DFT results

Calculations on a surface W atom (bonded to H and 10 W, and to Cl of the adsorbate; level with the adsorbate-free surface's top heavy atom) beside reacted HCl (split into Cl (on W) and H (on W)) on bare W(110) (coverage 0.88 per nm²) with r2SCAN+rVV10 (remark: other products may be lower) yield a r(W-H) of 2.03 angstrom, a shortest W–W bond length of 2.71 angstrom, a longest W–W bond length of 3.18 angstrom and a length of the W-Cl bond to the adsorbed species of 2.59 angstrom.